Computed values

PBEsol run on α-cristobalite SiO₂(101) surface with 4.9 single silanol groups per nm², band of the umbrella of CH3 bonded to Al (2 modes per cell) at the reacting site after the step O-SiMe3* + AlMe3 → O-AlMe2* + SiMe4 (earlier: SiMe3(NMe2) binds at O-H and loses NMe2 as HNMe2), 1.6 nm² cell (remark: not checked against measurements; the product may have lower forms) finished: infrared intensity (per cell, field normal to the surface) = 41 km/mol